Simulation summary

r2SCAN shifted to the HSE06 gap run on Na6BrCl5 [C2/m, No. 12] finished: direct optical absorption onset E_onset at 1 μm⁻¹ = 6.20 eV, calculated absorption onset relative to the band gap = 0.03 eV, direct optical absorption onset E_onset at 10 μm⁻¹ = 6.96 eV, optical absorption coefficient for vertical transitions at a wavelength of 589 nm = 0.00 per μm, ideal PCE at 0.5 μm absorber thickness (direct transitions only) = 0.0 %